Zn→Al substitution (Zn in place of Al) at the Σ3 (111)[1-10] symmetric tilt GB in CsCl-structure RuAl (most energetically favourable site, 1 impurity atom per 0.62 nm²) was studied in r2SCAN, where its shortest Zn-Ru distance from the solute equals 2.63 angstrom, its shortest Zn-Al distance from the solute equals 3.12 angstrom, its Bader charge of solute Zn equals 0.35 e and its volume of the Voronoi polyhedron around the Zn solute equals 15.9 Å³.